Computed values

| formula | symmetry | case | functional | remark | result |
|---|---|---|---|---|---|
| monoclinic HfO2 | P21/c | F on O's site next to Sc on Hf's site, charge +1, spin 1/2, on the O site with 3 Hf at a mean 2.08 Å, about C1 symmetry, nucleus: Sc with 6 O at 2.09 to 2.21 Å and 1 F at 2.19 Å, part of the defect, 2.16 Å from the atom with the most spin | DFT-HSE06 | transition-metal guests' couplings missed their lab check | ⁴⁵Sc principal hyperfine coupling constant (smallest in magnitude) -11.3 MHz; ⁴⁵Sc A-tensor principal component of intermediate magnitude -11.9 MHz; scandium-45 principal hyperfine parameter of greatest magnitude -12.5 MHz; ⁴⁵Sc hyperfine A_iso (core-polarization term) 0.98 MHz |
| β-Si3N4(0001) slab terminated by 6.0 NH2 and 6.0 NH per square nanometer of surface | - | N atom (in C6H18N3Si; bonded to 2 C and Si; one of 3 alike) of the adsorbed product of the step N-H* + SiH(NMe2)3 → N-Si(NMe2)3* + H2, surface concentration Γ = 0.67 nm⁻² | HSE06 ΔSCF on r2SCAN+rVV10 geometries | not checked against measurements; the product may have lower forms | ΔEB(N 1s) relative to gas-phase 3DMAS (N bound to 2 C and Si) -1.22 eV |
| OH-terminated a-SiO2, 4.1 OH/nm² | - | etch step (*O)2SiF2 + HF(g) + NH3(g) → (*O)SiF3 + *OH + NH3(g) (HF breaking the Si-O back bond, with NH3 as the proton's relay; once the site has reacted with 1 HF), one Si at the site coordinated before the step to F at 1.57 and 1.58 Å and O at 1.59 and 1.61 Å, 1.45 nm² simulation cell | RPBE//r2SCAN+rVV10 | not checked against measurements; a proton is already shared or passed in the adsorbed state; one patch of a glass that a learned potential made; one site of one small amorphous model; the surface is metastable, as it has a lower form | total co-adsorption energy of the two molecules in the initial state, negative for binding -1.10 eV |
| reaction Ru(C2H5)Cp(CO)2* + O* → Ru(C2H4)Cp(CO)2* + OH* on Ru(10-11) | - | - | RPBE//rev-vdW-DF2 | the barrier may be far too high, as the path may not begin at the reactant's lowest pose; only an estimate, as no saddle converged; further bonds break past the saddle | reaction barrier referenced to the separately adsorbed reactants 1.44 eV |
| bixbyite In2O3 | Ia-3 | vanadium dopant on an indium site, charge 0, spin 1, on the In site with 6 O at a mean 2.19 Å, about C2 symmetry, nucleus: V with 6 O at 2.02 to 2.15 Å, part of the defect and with the most spin | DD-PBE0 on HSE06 geometries | transition-metal guests' couplings missed their lab check; the orbital term is left out, and may be large | isotropic part of the ⁵¹V A tensor -130 MHz; dipolar ⁵¹V hyperfine coupling T (A∥ = a_iso + 2T) 20.0 MHz |
| P42/nmc tetragonal Hf0.25Zr0.75O2 containing 6.25% silicon on the metal sites | - | fully relaxed Zr23Hf7Si2O64 supercell, one special quasi-random structure | DFT-HSE06 | not checked against measurements; the tetragonal cell is distorted, and is tetragonal only on average | orientationally averaged ε∞ 4.56 |
| W migration along the coincidence-lattice interface of Ir(111) with Si-terminated 3C-SiC(111) | - | coincidence-site match of 4:3 surface cells, θ = 30°, SiC strain 1.9%, 1.9% | RPBE | the same calculation in r2SCAN missed its lab check; an idealized interface | Ea along [-101], with any defect formation energy included 4.14 eV; Ea along [1-21], with any defect formation energy included 4.14 eV; change in diffusion activation energy from bulk to boundary (direction of lowest activation energy) -0.44 eV; activation energy in the easiest direction minus the bulk value, plus the segregation energy -0.50 eV |
| W(110)–amorphous Al2O3–W(110) junction with O added at an areal density of 6.2 nm⁻² | - | W atom (bonded to 1 O at 2.24 Å and 10 W at 2.65 to 3.28 Å; bonded to the added W; in the electrode's outer plane) at W on Al's site (2.4 Å into the amorphous Al2O3 from the electrode's outer plane) in a stack | r2SCAN ΔSCF | atoms' shifts narrowly missed their lab check; one small model of the interface; the stack has a lower, rebuilt form; includes a wider rearrangement of the stack | XPS binding-energy shift of W 4f from the same atom's defect-free value -0.14 eV |